Simulation summary

Q: What does DFT-PBE give for V2Se5 (I4/mmm, no. 139)?
A: The density is 3.396 g/cm³, the mean distance to the nearest neighbour is 2.331 Å, the lattice constant a is 6.474 Å, the lattice constant c is 11.59 Å and the mean distance from the Se site to its 2 nearest neighbours is 2.353 Å.

Task: estimate the DFT-PBEsol result for Sr2ZrSnO6 (Amm2).
Answer: density 5.795 g/cm³, mean distance to the nearest neighbour 2.189 Å, lattice constant a 8.155 Å, lattice constant b 5.813 Å, lattice constant c 5.817 Å and mean distance from the Sn site to its 4 nearest neighbours 2.033 Å

Task: estimate the DFT-PBEsol result for SnPbSi2O8 (Imm2, no. 44).
Answer: density 6.735 g/cm³, mean distance to the nearest neighbour 1.817 Å, lattice constant a 6.421 Å, lattice constant b 6.517 Å, lattice constant c 6.010 Å and mean distance from the Pb site to its 6 nearest neighbours 2.114 Å

Q: What does DFT-PBEsol give for BaHgS2 (R-3m, no. 166)?
A: The density is 4.417 g/cm³, the mean distance to the nearest neighbour is 2.505 Å, the lattice constant a is 4.854 Å, the lattice constant c is 22.22 Å and the mean distance from the S site to its first shell of neighbours is 2.295 Å.
As measured, BaHgS2 (Pmc21) has a density of 5.92 g/cm³ (measured density).

Task: estimate the DFT-PBEsol result for h-BN-type MgO.
Answer: density 3.015 g/cm³, mean distance to the nearest neighbour 2.018 Å, lattice constant a 3.495 Å, lattice constant c 4.197 Å and shortest distance from Mg to another atom 2.018 Å
In experiments on MgO (Fm-3m), the density is 3.58 g/cm³ (Irtran 5).

Q: What does DFT (r2SCAN) give for SiGeP2O (P2_1, no. 4)?
A: The density is 3.096 g/cm³, the mean distance to the nearest neighbour is 1.917 Å, the lattice constant a is 5.971 Å, the lattice constant b is 5.940 Å, the lattice constant c is 6.046 Å and the β of the conventional cell is 116.7 °.

Q: What does DFT-PBE give for CsCl-type ScAl?
A: The density is 3.102 g/cm³, the mean distance to the nearest neighbour is 2.924 Å, the lattice constant a is 3.377 Å and the mean distance from the Al site to its 8 nearest neighbours is 2.924 Å.
Measurements on it find a = 3.45 Å (CsCl type, 298 K).

Task: estimate the DFT-PBE result for MoSiAs (P4/nmm, no. 129).
Answer: density 7.072 g/cm³, mean distance to the nearest neighbour 2.572 Å, lattice constant a 3.473 Å, lattice constant c 7.748 Å and mean distance from the Mo site to its 9 nearest neighbours 2.656 Å

Task: estimate the DFT-PBE result for B1 InN (uniaxial strain ∥ [001]: -1.6%).
Answer: density 8.244 g/cm³, mean distance to the nearest neighbour 2.316 Å, shortest distance from In to its first shell of neighbours 2.316 Å, longest distance from In to its first shell of neighbours 2.367 Å and mean transverse strain 0.527 %
Measurements on unstrained InN (hexagonal, P63mc) find a density of 6.88 g/cm³ (298 K).

Task: estimate the DFT (r2SCAN) result for ordered Sc0.5Al0.5N (P3m1, no. 156).
Answer: density 3.351 g/cm³, mean distance to the nearest neighbour 1.957 Å, lattice constant a 3.299 Å, lattice constant c 15.76 Å and mean distance from the Sc site to its 4 nearest neighbours 2.062 Å

Task: estimate the rev-vdW-DF2 result for MoSeO6 (Pmn2_1, no. 31).
Answer: density 3.901 g/cm³, mean distance to the nearest neighbour 1.729 Å, lattice constant a 3.307 Å, lattice constant b 17.44 Å, lattice constant c 3.999 Å and mean distance from the Se site to its 5 nearest neighbours 2.090 Å

Q: What does DFT (r2SCAN) give for Pd (Cmcm, no. 63)?
A: The density is 11.26 g/cm³, the mean distance to the nearest neighbour is 2.662 Å, the lattice constant a is 2.662 Å, the lattice constant b is 8.759 Å, the lattice constant c is 2.691 Å and the shortest distance from Pd to another atom is 2.662 Å.
When Pd (Fm-3m) is measured, the density is 12.02 g/cm³ (wrought metal).

Task: estimate the DFT-PBE result for vacancy-ordered double perovskite Cs2TeCl6 (Fm-3m, no. 225) (uniaxial strain ∥ [110]: -2.4%).
Answer: density 3.263 g/cm³, mean distance to the nearest neighbour 2.821 Å, shortest distance from Te to its first shell of neighbours 2.563 Å, longest distance from Te to its first shell of neighbours 2.569 Å and mean transverse strain 0.649 %
Experimentally, unstrained Cs2TeCl6 (K2PtCl6 type, Fm-3m) has a density of 3.501 g/cm³ (298 K, pycnometry in toluene).

Task: estimate the DFT-PBEsol result for K2ZrWS6 (P4/mmm, no. 123).
Answer: density 3.969 g/cm³, mean distance to the nearest neighbour 2.591 Å, lattice constant a 4.855 Å, lattice constant c 9.686 Å and mean distance from the S site to its first shell of neighbours 2.404 Å

Task: estimate the DFT-PBE result for Sn6GeC9 (R3m).
Answer: density 6.071 g/cm³, mean distance to the nearest neighbour 1.882 Å, lattice constant a 3.306 Å, lattice constant c 77.40 Å and mean distance from the C site to its 4 nearest neighbours 1.937 Å

Q: What does DFT-PBEsol give for HfSi3O8 (P3, no. 143)?
A: The density is 2.919 g/cm³, the mean distance to the nearest neighbour is 1.644 Å, the lattice constant a is 5.305 Å, the lattice constant c is 9.119 Å and the mean distance from the Hf site to its 4 nearest neighbours is 1.926 Å.

Q: What does DFT (r2SCAN) give for Sr2PbNbO6 (Fm-3m, no. 225)?
A: The density is 6.302 g/cm³, the mean distance to the nearest neighbour is 2.202 Å, the lattice constant a is 8.444 Å and the mean distance from the Nb site to its 6 nearest neighbours is 1.970 Å.

Q: What does DFT-PBE give for SiGe2N4 (R3m, no. 160)?
A: The density is 5.626 g/cm³, the mean distance to the nearest neighbour is 1.886 Å, the lattice constant a is 5.766 Å, the lattice constant c is 14.11 Å and the mean distance from the Si site to its first shell of neighbours is 1.893 Å.

Q: What does DFT-PBEsol give for InAs (uniaxial strain ∥ [001]: -1%)?
A: The density is 5.601 g/cm³, the mean distance to the nearest neighbour is 2.634 Å, the shortest distance from As to its first shell of neighbours is 2.634 Å, the longest distance from As to its first shell of neighbours is 2.634 Å and the mean transverse strain is 0.375 %.
When unstrained InAs (zincblende, F-43m) is measured, the density is 5.7 g/cm³ (298 K).

Q: What does DFT-PBE give for CoAl7 (Cmmm, no. 65)?
A: The density is 3.393 g/cm³, the mean distance to the nearest neighbour is 2.604 Å, the lattice constant a is 7.672 Å, the lattice constant b is 11.16 Å, the lattice constant c is 2.832 Å and the mean distance from the Co site to its 12 nearest neighbours is 2.675 Å.

Q: What does DFT-PBE give for K6OBr4 (R-3c, no. 167)?
A: The density is 2.510 g/cm³, the mean distance to the nearest neighbour is 2.898 Å, the lattice constant a is 12.78 Å, the lattice constant c is 15.99 Å and the mean distance from the K site to its first shell of neighbours is 2.612 Å.

Task: estimate the DFT-PBE result for TaVMoC2 (R3m, no. 160).
Answer: density 10.10 g/cm³, mean distance to the nearest neighbour 2.118 Å, lattice constant a 3.056 Å, lattice constant c 21.46 Å and mean distance from the Ta site to its 3 nearest neighbours 2.151 Å

Task: estimate the PBE+D3(BJ) result for wurtzite CdSe (P6_3mc, no. 186).
Answer: density 5.564 g/cm³, mean distance to the nearest neighbour 2.646 Å, lattice constant a 4.321 Å, lattice constant c 7.063 Å and shortest distance from Cd to another atom 2.646 Å
Experimentally, CdSe (P63mc) has a density of 5.74 g/cm³ (300 K) and a = 4.309, c = 7.021 Å (hexagonal).

Q: What does DFT-PBEsol give for ordered PdRuGe0.5Si0.5 (P-6m2, no. 187)?
A: The density is 10.41 g/cm³, the mean distance to the nearest neighbour is 2.499 Å, the lattice constant a is 4.170 Å, the lattice constant c is 5.463 Å and the mean distance from the Ru site to its 14 nearest neighbours is 2.763 Å.

Q: What does DFT-PBEsol give for GaSb (uniaxial strain ∥ [001]: -0.8%)?
A: The density is 5.588 g/cm³, the mean distance to the nearest neighbour is 2.644 Å, the shortest distance from Ga to its first shell of neighbours is 2.644 Å, the longest distance from Ga to its first shell of neighbours is 2.644 Å and the mean transverse strain is 0.259 %.
Experimentally, unstrained GaSb (sphalerite, F-43m) has a density of 5.619 g/cm³.

Q: What does DFT-PBEsol give for 6H-SiC (P6_3mc, no. 186) (relaxed from P63mc polymorph 1)?
A: The density is 3.221 g/cm³, the mean distance to the nearest neighbour is 1.885 Å, the lattice constant a is 3.079 Å, the lattice constant c is 15.11 Å and the shortest distance from Si to another atom is 1.884 Å.
In experiments on it, the density is 3.2 g/cm³ (α (6H)) and a = 3.08, c = 15.12 Å (6H, 298 K).

Task: estimate the DFT-PBEsol result for Hf2TiC2N (P-3m1).
Answer: density 10.92 g/cm³, mean distance to the nearest neighbour 2.226 Å, lattice constant a 3.173 Å, lattice constant c 7.722 Å and mean distance from the Ti site to its 6 nearest neighbours 2.208 Å

Task: estimate the rev-vdW-DF2 result for VMoSe3Te (P3m1, no. 156).
Answer: density 6.625 g/cm³, mean distance to the nearest neighbour 2.553 Å, lattice constant a 3.377 Å, lattice constant c 12.98 Å and mean distance from the V site to its 6 nearest neighbours 2.507 Å

Task: estimate the DFT-PBE result for PbGe (F-43m, no. 216) (+1.5% isotropic strain within the (110) plane).
Answer: density 6.849 g/cm³, mean distance to the nearest neighbour 2.796 Å, shortest distance from Pb to its first shell of neighbours 2.796 Å, longest distance from Pb to its first shell of neighbours 2.812 Å and strain normal to the (110) plane -0.873 %

Task: estimate the DFT-PBEsol result for cubic BaTiO3 (Pm-3m, no. 221) (-0.8% isotropic strain within the (001) plane).
Answer: density 6.244 g/cm³, mean distance to the nearest neighbour 2.139 Å, shortest distance from Ba to its first shell of neighbours 2.786 Å, longest distance from Ba to its first shell of neighbours 2.805 Å and strain normal to the (001) plane 0.565 %
As measured, unstrained BaTiO3 (cubic, Pm-3m) has a density of 6.02 g/cm³.

Q: What does DFT-PBEsol give for ordered Mg0.5Cd0.25Zn0.25S (P3m1, no. 156)?
A: The density is 3.310 g/cm³, the mean distance to the nearest neighbour is 2.408 Å, the lattice constant a is 3.978 Å, the lattice constant c is 12.98 Å and the mean distance from the S site to its 4 nearest neighbours is 2.437 Å.

Task: estimate the DFT (r2SCAN) result for Bi2CoAlO6 (R3, no. 146).
Answer: density 9.023 g/cm³, mean distance to the nearest neighbour 1.989 Å, lattice constant a 5.380 Å, lattice constant c 13.21 Å and mean distance from the Co site to its 6 nearest neighbours 1.935 Å